{"formula": "tetragonal BiAgRb2Br6", "sg": "P4/mmm, tetragonal", "xc": "GGA-PBEsol", "remark": "doubtful", "density of states within about 0.4 eV of the Fermi energy [states/eV per atom]": 0.100}
{"formula": "CoAl5", "sg": "P2/m", "case": "neutral Al vacancy (next to 8 Al and 4 Co), 36-atom cell", "xc": "r²SCAN", "density of states within about 0.4 eV of the Fermi energy [states/eV per atom]": 0.396}
{"formula": "Mo2W2Te3Se5", "case": "free-standing 2D crystal", "xc": "MS2", "density of states within about 0.4 eV of the Fermi energy [states/eV per atom]": 0.217}
{"formula": "Hf4ZrTi2IrSi8", "sg": "Pm", "case": "Na substituting for Hf (site 3 of 4), 25% Na", "xc": "GGA-PBEsol", "density of states within about 0.4 eV of the Fermi energy [states/eV per atom]": 0.392}
{"formula": "SnGe", "sg": "I-4m2", "xc": "r2SCAN+SOC", "density of states within about 0.4 eV of the Fermi energy [states/eV per atom]": 0.401}
{"formula": "cubic InLi3", "sg": "Fm-3m, cubic", "xc": "GGA-PBEsol", "density of states within about 0.4 eV of the Fermi energy [states/eV per atom]": 0.401}
{"formula": "orthorhombic P", "sg": "Cmce, orthorhombic", "xc": "r2SCAN+rVV10", "density of states within about 0.4 eV of the Fermi energy [states/eV per atom]": 0.052}
{"formula": "tetragonal V2CN", "sg": "P4/mmm, tetragonal", "case": "B incorporated on the C sublattice (B(C)), 1 in every 8 substituted", "xc": "LDA", "density of states within about 0.4 eV of the Fermi energy [states/eV per atom]": 0.662}
{"formula": "monoclinic TiSi2", "sg": "C2/c, monoclinic", "xc": "GGA-PBE", "density of states within about 0.4 eV of the Fermi energy [states/eV per atom]": 0.280}
{"formula": "1T-TiS2", "case": "neutral Ti self-interstitial (Ti(i)), +3% biaxial strain in the (0001) plane, 27-atom supercell", "xc": "PBE+D3(BJ)", "density of states within about 0.4 eV of the Fermi energy [states/eV per atom]": 0.480}
{"formula": "tetragonal FeLaSi", "sg": "P4/nmm, tetragonal", "xc": "r²SCAN", "density of states within about 0.4 eV of the Fermi energy [states/eV per atom]": 0.819}
{"formula": "tetragonal AlLiSi", "sg": "P4/nmm, tetragonal", "case": "neutral Si antisite on the Al site (Si(Al)), calculated in a cell of 24 atoms", "xc": "GGA-PBEsol", "density of states within about 0.4 eV of the Fermi energy [states/eV per atom]": 0.189}
{"formula": "tetragonal CuAl", "sg": "P4/mmm, tetragonal", "case": "neutral Cu vacancy (V(Cu)), +1.5% biaxial strain in the (001) plane, 32-atom supercell", "xc": "GGA-PBE", "density of states within about 0.4 eV of the Fermi energy [states/eV per atom]": 0.300}
{"formula": "trigonal Ga6N5P", "sg": "P3m1, trigonal", "xc": "vdW-DF-C09", "density of states within about 0.4 eV of the Fermi energy [states/eV per atom]": 0.046}
{"formula": "hexagonal CuCaP", "sg": "P6_3/mmc, hexagonal", "case": "Zn incorporated on the Cu sublattice (Zn(Cu)), 1 in every 8 substituted", "xc": "r²SCAN", "remark": "doubtful", "density of states within about 0.4 eV of the Fermi energy [states/eV per atom]": 0.206}
{"formula": "Td-WTe2", "xc": "PBE+D3(BJ)", "density of states within about 0.4 eV of the Fermi energy [states/eV per atom]": 0.295}
{"formula": "rock salt ZrN", "xc": "GGA-PBE", "density of states within about 0.4 eV of the Fermi energy [states/eV per atom]": 0.334}
{"formula": "Pd", "sg": "Fm-3m", "xc": "WC", "remark": "doubtful", "density of states within about 0.4 eV of the Fermi energy [states/eV per atom]": 1.669}
{"formula": "tetragonal Ti2ZrHfN4", "sg": "I-4m2, tetragonal", "xc": "LDA", "density of states within about 0.4 eV of the Fermi energy [states/eV per atom]": 0.417}
{"formula": "monoclinic Ti3NbHf2C6", "sg": "C2/m, monoclinic", "case": "neutral Ti vacancy (V(Ti)) (site 2 of 2), calculated in a cell of 24 atoms", "xc": "GGA-PBE", "density of states within about 0.4 eV of the Fermi energy [states/eV per atom]": 0.323}
{"formula": "monoclinic TiZrHfN3", "sg": "C2, monoclinic", "xc": "WC", "density of states within about 0.4 eV of the Fermi energy [states/eV per atom]": 0.396}
{"formula": "rhombohedral Zr2InScN4", "sg": "R3m, rhombohedral", "xc": "r²SCAN", "density of states within about 0.4 eV of the Fermi energy [states/eV per atom]": 0.189}
{"formula": "trigonal Si3CGe2", "sg": "P3m1, trigonal", "case": "neutral C antisite on the Ge site (C(Ge)) (site 2 of 2), calculated in a cell of 24 atoms", "xc": "GGA-PBE", "density of states within about 0.4 eV of the Fermi energy [states/eV per atom]": 0.119}
{"formula": "TiCu", "sg": "P4/nmm", "case": "neutral Cu vacancy, under -1.5% of biaxial strain in the (001) plane, 32-atom cell", "xc": "revPBE", "density of states within about 0.4 eV of the Fermi energy [states/eV per atom]": 0.584}